Simulation summary

Formula	Symmetry	Case	Theory	Remark	Result
clean InAs(110) surface	-	etch step *InF + F2(g) → *InF-F + F (on 1 As), where F is shared with In (F2 splitting its F-F bond; once the site has reacted with 1 F2), cell area 1.57 nm²	r²SCAN+rVV10	the saddle covers only a later part of the step	In-F separation at the saddle point (bond formed in the reaction) 2.90 Å; F-F distance at the transition state, a bond that the reaction breaks 3.91 Å; lower bound on the imaginary frequency of the transition state 70 cm⁻¹
NiAl	Pm-3m	in shear on (110) along [1-10], other stresses relaxed	r²SCAN	this method missed its lab check; in r2SCAN an instability sets in before the peak	ideal shear strength (first maximum of the true stress) 21.9 GPa; τ_ideal/G 0.518
diamond (carbon)	-	W_{C} center, -1 charge state with 1 unpaired e⁻, excluding scattering by free carriers	PBEsol (partly with r²SCAN force constants) + T-matrix and Boltzmann transport	the same calculation in r2SCAN missed its lab check on dopants that give free carriers; leaves out scattering by the defect's spin or reorientation; rough, as it's largely extrapolated to long waves; rough, as its electronic state depends on the k-points; rough, as its distortion may be an artifact of one k-point; the force constants are rough; sensitive to a small gap between the defect's levels	lattice part of the thermal conductivity at room temperature with 1 × 10²¹ defects per cm³ 66.7 W m-1 K-1
isolated In adatom on Ag(111)	-	-	r²SCAN+rVV10	-	d_min(adatom–Ag) at the lowest-energy adsorption site 2.87 Å; height above the topmost atom of the clean surface at the most stable adsorption site 2.30 Å; Bader charge at the preferred adsorption site 0.40 e; abs(μ_spin) on the adatom (Hirshfeld, lowest site) 0.00 μ_B; E(hcp) − E(fcc) 0.014 eV
ruthenium aluminide	Pm-3m	vacancy-mediated migration of iridium, substituting for Ru, as a complex with a vacant Ru site	optB86b-vdW on r²SCAN geometries	the same calculation in r2SCAN missed its lab check	extrinsic diffusion activation energy (fixed vacancy concentration) 2.47 eV
Pt(CH3)2(CO)2* → Pt(CH2)(CH3)(CO)2* + H* on Si-terminated PtSi(011) (b < a < c) with 5.7 I nm⁻² preadsorbed	-	A = 1.58 nm²	harmonic transition-state theory on RPBE//rev-vdW-DF2	the surface itself rearranges; may be too fast, as any rise to the separated fragments isn't counted; the reactant is unbound in this method, so this means little	log10(kf/s⁻¹) at 200 °C -25.2; log10(kf/s⁻¹) at 300 °C -18.7; log10(kf/s⁻¹) at 400 °C -14.1
Ge(111), with one H on each top Ge atom	-	reaction Ge-H* + Si2Cl6 → Ge-Si(SiCl3)Cl2* + HCl (ligand exchange on a hydrogen-ended surface; SiCl3 = trichlorosilyl), 1.25 nm² cell	r²SCAN+rVV10	-	zero-point vibrational energy (ZPVE) correction to the barrier height, measured from the adsorbed state -0.08 eV; ZPE correction to the apparent activation barrier, measured from the separated reactants -0.07 eV; ΔZPE_ads before reaction 0.01 eV; ΔE_ZPE of the overall reaction, from separated reactants to separated products -0.04 eV
O vacancy in the near-interface region of SiO2 on polar-face GaN	-	6.1 Å into the amorphous SiO2 from interface 1, the Ga face, (0001), of GaN against SiO2, total charge 0, reaction: Si-Si + a free H atom → Si• + H-Si, or a bridge of H	r²SCAN+rVV10	one path at one site in one model; the start was held apart, and is no minimum; not checked against measurements	relative energy of the initial state, neutral site plus free H atom as reference -0.17 eV
4H-silicon carbide	P6_3mc	(P_{Si} + Be_{Si}) complex, 4H polytype, charge -1, on the Si site with 4 C at 1.88 to 1.89 Å and the Si site with 4 C at 1.89 to 1.90 Å, atom: P with 4 C at 1.76 to 1.84 Å, part of the defect	PBEsol ΔSCF on r²SCAN geometries	such values missed their lab check, which had only other elements	P 2p core-level binding energy shift relative to substitutional P on the Si site in charge state +1 -0.96 eV
β-Si3N4	P63/m	interstitial Rh, charge -3	r²SCAN	such values missed their lab check; metastable, as the same atoms form a lower defect	N 1s XPS binding energy shift from the pristine host (initial-state approximation, one atom 2.6 Å away from the defect center) -1.01 eV; N 1s XPS binding energy shift from the pristine host (initial-state approximation, one atom 2.7 Å away from the defect center) -0.71 eV; initial-state N 1s BE shift vs. pristine bulk (one atom at 2.8 Å from the defect center, lower-valued of 2 distinct environments there) -2.43 eV; initial-state N 1s core-level binding energy shift relative to the pristine crystal, averaged over 2 atoms at 2.8 Å from the defect center (higher value of 2 inequivalent site types at that distance) -2.16 eV; initial-state N 1s core-level shift (CLS) in binding energy vs. pristine bulk, mean over 2 atoms 2.9 Å from the defect centre -1.67 eV; initial-state N 1s core-level shift (CLS) in binding energy vs. pristine bulk, mean over 2 atoms 3.2 Å from the defect centre -0.93 eV
third intermediate in the aqueous cleavage of the Si-O bond of Si(NH2)3-OSiH3 (a cluster model of silicon oxynitride) by HO2⁻ (keeping its O-O bond)	-	3 further explicit waters, etchant at 1 mol/L, associative path; at this point: adduct	B3LYP-D4/C-PCM	-	Si(central)–O(leaving) bond length 1.772 Å
hydrogen interstitial close to the amorphous ZrO2/amorphous Al2O3 interface	-	1.4 Å from interface 2 in a-Al2O3, bonded to 1 O for q = +1 and to 1 Zr for q = -1	HISS	one site in one model; a metastable level in HSE06; the H stays a proton, with its electrons on the stack's own atoms; the same calculation in HSE06 missed its lab check	Fermi level above the amorphous ZrO2 VBM at which charge states 0 and -1 have equal formation energy 3.87 eV
amorphous ternary oxide containing gallium and zinc in a mole ratio of 5 to 1	-	Zn atom (bonded to 4 O at 1.91 to 2.11 Å), defect-free, melt-quenched sample 7	LAK on r²SCAN geometries	such values missed their lab check; a learned potential made the glass	⁶⁷Zn NMR quadrupolar coupling parameter C_Q -25.9 MHz
Ti2N	P42/mnm	I migration by the interstitial mechanism, in the fastest direction, along [001], under 1 bar of I2, as if the solution stayed dilute and no compound formed	PBEsol + harmonic transition-state theory on rescaled r²SCAN geometries and vibrations	not checked against measurements; the lowest interstitial has a host atom off its site, which may take a high barrier to reach; in the undisturbed crystal it would dissolve less, bind to vacancies more strongly and perhaps move faster; the small cell strains the interstitial, raising its energy; the small cell strains the saddle, raising its energy; one saddle of the network is mostly a move of host atoms, with an assumed prefactor; reaching this path from the most stable site may cost more	base-10 logarithm of the permeability in atoms per meter per second at 100 °C -75.1; base-10 logarithm of the permeability in atoms per meter per second at 400 °C -34.3; base-10 logarithm of the permeability in atoms per meter per second at 800 °C -15.3
reaction SiH2Cl2* → SiHCl2* + H* on Si-terminated MnP-type RhSi(011) (axes b < a < c) precovered with 4.4 PF3 per nm²	-	A = 1.58 nm²	RPBE//rev-vdW-DF2	not checked against measurements	ΔE_rxn (species adsorbed separately) 1.29 eV
beta-Ga2O3	C2/m	Cl on O's site next to Mg on Ga's site, in its lowest form at each charge	HSE	not checked against measurements	lowest principal value of the force dipole tensor at defect charge q = 0 (positive when it dilates the crystal) 11.6 eV; intermediate principal elastic dipole component, charge 0 (sign convention: positive = expansive) 13.0 eV; maximum eigenvalue of the elastic dipole tensor Pij for q = 0 (positive = expansive) 16.8 eV